Task: estimate the optB86b-vdW result for hexagonal ZrO (P-62m, #189).
Answer: density of electronic states g(E) within roughly 0.4 eV on either side of the Fermi level 0.096 states/eV per atom

Q: What does BEEF-vdW give for Sc2SbTe (P4/mmm) (remark: doubtful: it includes the strain energy of another functional's geometry)?
A: The formation enthalpy is -1.00 eV/atom.